MACE-MPA-0 (machine-learned potential) run on WRuIrCo (space group Pmmm), uniaxial strain ∥ [100]: +1.5% finished: energy relative to the unstrained cell = 3.102 meV/atom, uniaxial stress, positive in tension = 5.107 GPa
GGA-PBE run on Na4RuPtSb4 (space group C2/m), uniaxially strained by +2.25% along [010], zero transverse strain finished: calculated band gap = 0.00 eV